RhZnGe in I4/mmm
functional: r²SCAN
DOS at the Fermi level: 0.40 per eV per atom